Calculated properties

According to HSE06, substitutional sulfur on the oxygen site neighboring substitutional germanium on the silicon site (S_{O}–Ge_{Si}) in quartz (SiO2) (#154) (most stable configuration of each charge state) (remark: not checked against measurements) has a relaxation volume in charge state 0 of 23.5 Å³, a dE_f/dε for biaxial strain in the (001) plane, tension positive, q = 0 of -90 meV/%, a lowest slope of formation energy vs. tensile strain among defect orientations, uniaxial stress along [100], charge 0 of -68 meV/% and a strain sensitivity of the defect formation energy under [100] uniaxial tensile stress, signed maximum over orientations (q = 0) of -30 meV/%.
According to r2SCAN with semicore states, an O atom (bonded to 2 Ga and 1 Zn at 1.84 to 1.94 Å) (the highest in coupling of 3 such) in Ga-Zn-O in the amorphous phase (Ga:Zn at. ratio 2:1) (quenched, defect-free, sample ID 5) (remark: such values missed their lab check; a learned potential made the glass) has an oxygen-17 quadrupolar coupling C_Q of 5.78 MHz.
At the HISS level, a nitrogen vacancy defect neighboring substitutional titanium on the silicon site (Vac_{N}–Ti_{Si}) in β-Si3N4 (N sublattice position coordinated by 3 Si atoms, mean separation 1.74 Å, total spin magnetization 1 μB (charge state -2), 2 μB (charge state -3)) (remark: the spin is unsure; such values missed their lab check) shows an energy released on relaxing charge state -2 from the equilibrium geometry of charge state -3 to its own of 0.69 eV, a Huang–Rhys factor on the q = -2 potential energy surface, starting from the q = -3 structure of 10, an effective harmonic phonon energy of the q = -2 potential energy curve in the -2/-3 configuration coordinate diagram of 57 meV, an energy released on relaxing charge state -3 from the equilibrium geometry of charge state -2 to its own of 0.65 eV, a Huang–Rhys factor on the q = -3 potential energy surface, starting from the q = -2 structure of 9.6 and an effective harmonic phonon energy of the q = -3 potential energy curve in the -2/-3 configuration coordinate diagram of 55 meV.
According to RPBE + harmonic transition-state theory on rescaled rev-vdW-DF2 geometries and vibrations, F in-diffusion at Sc-terminated ScSi(010) (b > a > c, F adlayer at 5.2 atoms nm⁻², 3 per cell, its weakest-bound atom from the most stable surface site to the most stable site no deeper than 2.15 Å, other adatoms left on the surface) (remark: not checked against measurements; a lower route may have been missed; the saddle leads to a state with another adatom moved) has a base-10 logarithm of the rate constant in s⁻¹ at 200 °C of -22.4, a base-10 logarithm of the rate constant in s⁻¹ at 300 °C of -16.5 and a base-10 logarithm of the rate constant in s⁻¹ at 400 °C of -12.3.
According to LDA on rescaled PBEsol geometries, the (430) surface plane of Rh (#225) (miscut from (110), without reconstruction) (remark: not checked against measurements) has a surface formation energy of 3.19 J m⁻².
At the harmonic transition-state theory on rev-vdW-DF2 level, the reaction SiHCl3* → SiCl3* + H* on Si-terminated NiSi2(111) precovered with 15.6 Ni per nm² (1.15 nm² cell) (remark: this method missed its lab check on clean surfaces' barriers; only an estimate, as no saddle converged; may be too fast, as any rise to the separated fragments isn't counted; a reactant or product has no intact minimum) shows a base-10 logarithm of the per-site reverse rate constant in s⁻¹ at 300 °C and unit coverages of 12.2.
According to PBE0-D3(BJ)//ωB97X-D3(BJ), the reactant complex of the gas-phase protolysis Rh(EtCp)(CO)2 + HCOOH → Rh(HCOO)(CO)2 + EtCpH (singlet; EtCpH: 1-ethylcyclopentadiene) (remark: not checked against measurements) has an enthalpy minus the summed enthalpies of the isolated reactants, all at 298 K of -31.0 kJ mol⁻¹.
At the r2SCAN+rVV10//rev-vdW-DF2 level, the reaction Co(tmeda)(C2H4)* → Co(C2H4)* + tmeda* on Co(0001) (tmeda: tetramethylethylenediamine) (remark: the same calculation in rev-vdW-DF2 missed its lab check; its magnetic state may differ from rev-vdW-DF2's; the barrier may be too low, as DFT didn't follow the whole path) shows a forward barrier E_a,fwd, referenced to the adsorbed reactant of 1.20 eV.
At the r2SCAN+rVV10 level, an unsupported 5-cation-layer Hf0.5Zr0.5O2 (211) slab cleaved from the antipolar Pbca phase (hkl relative to a 10.0 Å × 5.2 Å × 5.1 Å cell, alternating Hf and Zr cation planes, each surface covered with 3 HF per 90 Å² cell) (remark: not checked against measurements; sensitive to the arrangement of H) shows an effective coordination number (ECoN) of cation layer 1 from the higher-vacuum-level surface of 6.3, an effective coordination number (ECoN) of cation layer 2 from the higher-vacuum-level surface of 6.8, an effective coordination number (ECoN) of cation layer 3 from the higher-vacuum-level surface of 6.9, an effective coordination number (ECoN) of cation layer 4 from the higher-vacuum-level surface of 6.8 and an effective coordination number (ECoN) of cation layer 5 from the higher-vacuum-level surface of 6.4.
According to PBEsol on HSE06 geometries, Y on Ge's site in rutile GeO2 (P42/mnm) (charge 0, spin 1/2, about Cs symmetry, nucleus: Y with 8 O at 2.05 to 3.02 Å, part of the defect, 2.3 Å from the atom with the most spin) (remark: the isotropic part lacks core polarization) has a ⁸⁹Y isotropic hyperfine coupling constant of 2.64 MHz and an A_dip(⁸⁹Y) (A∥ = A_iso + 2A_dip) of 0.09 MHz.
According to HSE06 + transition-state theory with a kT/h prefactor, three-coordinated Ge defect (2 × Ge, 1 × O neighbors) near the interface of Ge(001) with SiO2 (0.6 Å into the Ge from interface 1, total charge +1, reaction: Ge-H → bare Ge + H in a nearby bond) (remark: one path at one site in one model; a carrier stays in the bands, so the reacting atoms have another charge; not checked against measurements) has a log₁₀ of the forward reaction rate (s⁻¹) including zero-point energy at 125 °C of -10.0, a log₁₀ of the forward reaction rate (s⁻¹) including zero-point energy at 400 °C of -0.4, a log10 of the backward rate constant in s⁻¹, including ZPE correction, at 125 °C of 6.1 and a log10 of the backward rate constant in s⁻¹, including ZPE correction, at 400 °C of 9.1.
At the PBEsol ΔSCF on r2SCAN+rVV10 geometries level, an O atom (bonded to P, and to Zr of the surface) of intact adsorbed BuPO3H2 on OH-terminated m-ZrO2(-111) (4.5 bridging OH nm⁻²) (at a coverage of 0.75/nm²) (remark: its lab check passed, but had no case like this; at best metastable, as a reacted form is lower) shows a BE(O 1s) relative to E_vac of the surface prior to adsorption (single-line experimental calibration) of 536.02 eV and an O 1s CLS relative to the substrate component of 1.19 eV.